Simulation summary

When Hf3Pd5 (P4/mmm) is calculated with r2SCAN meta-GGA (remark: metallic, and in good metals electrons carry most of the heat), the Pugh's ratio B/G is 3.04, the compressional wave velocity is 4.37 km/s, the shear-wave speed cs is 2.09 km/s, the mean sound speed is 2.35 km/s, the Debye temp. is 271 K and the minimum lattice thermal conductivity κ_min is 0.71 W/(m·K).
We ran r2SCAN meta-GGA on Na2S6Si2Zn (Cc) and found that its me* (4° from [10−1]) is 0.83 m_e, its electron mass parallel to the b-axis is 1.3 m_e and its electron eff. mass (25° off the (100) normal) is 1.7 m_e.